Task: estimate the WC result for magnesium oxide.
Answer: bulk modulus 145 GPa
Measurements on it find a bulk modulus of 162 GPa (300 K).

Q: What does GGA-PBEsol give for rhombohedral antimony (pressure: 3 GPa)?
A: The calculated band gap is 0.00 eV.
Experiment gives Sb (amorphous) at ambient pressure a band gap of 0.1 eV.

Task: estimate the GGA-PBEsol result for In2GaAsSb2 (P3m1).
Answer: volume 30.5 Å³ per atom

Task: estimate the GGA-PBE result for InSbS$_4$ (No. 65) (using the InSbSe$_4$ cell parameters) (remark: doubtful).
Answer: density of states within about 0.2 eV of the Fermi level 0.874 states/eV per atom